Simulation summary

K3O(NO2) in I4cm, (110) surface, ending in O over K2O2N2, from the bulk band edges by HSE06 -> EA 2.0 eV
tetragonal yttrium phosphate, Cl_O by r2SCAN with HSE06 band edges -> emission linewidth at room temperature for hole capture by the -1 charge state 0.92 eV